Computed values

## orthorhombic SeTe (P2$_1$2$_1$2$_1$, #19), (001) facet, 5.6 Å slab
AM05 results
theoretical band gap: 1.03 eV
measured: bulk Se0.5Te0.5 (alloy, P3121): optical gap = 0.75 eV (approximate, nominal composition, optical absorption)

## tetragonal Cd$_4$HgSeTe$_4$ (I-4, #82)
HSE06 results
theoretical band gap: 1.14 eV

## rhombohedral CHfNTa (R-3m, #166), (11-20) facet, 4.8 Å slab
HISS results
theoretical band gap: 0.00 eV

## HfZr2Se3Te3 (Cm)
r2SCAN-L results
theoretical band gap: 0.00 eV

## tetragonal InNb$_2$Ru$_3$ (P4/mmm, #123), (110) facet, 4.5 Å slab
HISS results
theoretical band gap: 0.00 eV

## CaCuO2 (Cmmm), (110) surface, 8.1 Å film
r2SCAN+D3(BJ)-ATM results
theoretical band gap: 0.00 eV
measured: bulk CaCuO2 (P4/mmm): band gap = 1.5 eV

## tetragonal HfRu$_3$Sc$_2$ (P4/mmm, #123), (101) facet, 9.1 Å slab
HSE12 results
theoretical band gap: 0.00 eV

## rhombohedral Hf$_2$Se$_6$Ta (R-3, #148), 2D slab, 4L
HSE06+D3(BJ) results
theoretical band gap: 0.00 eV

## monoclinic B$_3$C$_2$NbZr$_5$ (C2/m, #12)
HSE03 results
theoretical band gap: 0.00 eV

## orthorhombic PPdS (Pbcn, #60), 2D slab, 2L
HSE06+D3 results
theoretical band gap: 2.12 eV
measured: bulk PPdS (Pbcn): optical gap = 1.38 eV (single crystal, 298 K, optical transmission)

## Nb6WRh (I4/mmm), (100) surface, 6.8 Å film
rev-vdW-DF2 results
theoretical band gap: 0.00 eV

## orthorhombic Pd$_2$Se$_2$Y$_7$ (Imm2, #44)
HSE06 results
theoretical band gap: 0.00 eV

## orthorhombic CaIn$_4$Ni (Cmcm, #63), (110) facet, 12.7 Å slab
PBEsol results
theoretical band gap: 0.00 eV

## half-Heusler AsIrZr, (110) facet, 17.2 Å slab
rev-vdW-DF2 results
theoretical band gap: 0.00 eV

## BiSc$_3$Te$_2$, (001) thin film, about 12 Å thick, orientation given in the ordered crystal's axes, with selenium in place of the outermost tellurium
HSE06 results
theoretical band gap: 0.00 eV

## rhombohedral C$_4$HfV$_3$ (R-3m, #166)
vdW-DF3-opt1 results
theoretical band gap: 0.00 eV

## monoclinic AlBa$_2$Zn$_2$ (C2/m, #12), (010) facet, 9.9 Å slab
optB88-vdW results
theoretical band gap: 0.00 eV

## orthorhombic Mn$_2$Pt$_3$Ti (Cmmm, #65), (010) facet, 17.7 Å slab
PBEsol results
remark: not the ground state
theoretical band gap: 0.00 eV

## monoclinic AlAs$_2$Ga$_3$InP$_3$ (Cm, #8)
HSE06 results
theoretical band gap: 2.06 eV

## Co7Pt (Fm-3m)
WC results
theoretical band gap: 0.00 eV

## monoclinic NiSi$_2$Zr$_2$ (C2/m, #12)
HSE06 results
theoretical band gap: 0.00 eV

## SrZnGa (P63/mmc)
HISS+SOC results
theoretical band gap: 0.00 eV

## orthorhombic Br$_3$CsPb (Cmcm, #63)
HSE06 results
theoretical band gap: 3.61 eV

## tetragonal NbZn$_5$Zr$_4$ (P4/mmm, #123), (110) facet, 7.1 Å slab
HSE06 results
theoretical band gap: 0.00 eV

## tetragonal C$_4$Ta$_2$WZr (I-4m2, #119), (100) facet, 6.7 Å slab
HSE06 results
theoretical band gap: 0.00 eV

## monoclinic Ge$_2$LaPd$_5$ (C2/m, #12)
PBEsol results
theoretical band gap: 0.00 eV

## orthorhombic In$_2$Sn$_5$ (Immm, #71), (100) facet, 5.0 Å slab
HSEsol results
theoretical band gap: 0.00 eV

## orthorhombic SSeTeZn$_3$ (Imm2, #44), (100) facet, 8.1 Å slab
HSE06@PBE results
theoretical band gap: 2.43 eV

## rhombohedral InS$_2$Te (R-3m, #166), (10-10) facet, 6.5 Å slab
LDA results
theoretical band gap: 0.00 eV

## CaCu4Zn2, (101) film, about 8 Å thick (on the ordered crystal's own axes), with Au for the outermost Cu
r²SCAN results
theoretical band gap: 0.00 eV

## orthorhombic B$_2$Fe$_4$Nb (Cmmm, #65), (100) facet, 6.7 Å slab
HSE06 results
theoretical band gap: 0.00 eV

## Bi2SSeI2 (Pm), sheet, 1 layer
HSE06+D3 results
theoretical band gap: 2.29 eV